DFT results

[hybrid DFT (HSE06)] cubic NbCr4Ga in F-43m, neutral chromium antisite on the gallium site, 24-atom cell, μ_i = μ_i(pure element) (remark: doubtful: it includes the strain energy of another functional's geometry): formation energy = 1.31 eV